Calculations on a neutral Ga antisite on the N site in InGaAl2N4 (I-42m) (supercell size: 40 atoms, reference: pure elements) with DFT-HSE06 yield a formation energy of 7.21 eV.